Simulation summary

Crystal	Symmetry	System	Functional	Cu interstitial migration barrier [eV]
Bi2Pt2O7	Fd-3m	-	r²SCAN (on a learned potential's structures, which DFT didn't relax again where its forces were small, with any size correction from that potential's own relaxations)	1.32
Y2Pd2O7	Fd-3m	ion: Cu, by: interstitial, directions: 1	r²SCAN (on a learned potential's structures, which DFT didn't relax again where its forces were small, with any size correction from that potential's own relaxations)	2.13
Y2Be2SiO7	P21	ion: Cu, by: interstitial, directions: 1	r²SCAN (on a learned potential's structures, which DFT didn't relax again where its forces were small, with any size correction from that potential's own relaxations)	1.59
benitoite-type BaSi4O9	-	-	r²SCAN (on a learned potential's structures, which DFT didn't relax again where its forces were small, with any size correction from that potential's own relaxations)	1.34
sodalite-type Ca4Al6O13	-	ion: Cu, by: interstitial, directions: 1	r²SCAN (on a learned potential's structures, which DFT didn't relax again where its forces were small, with any size correction from that potential's own relaxations)	1.58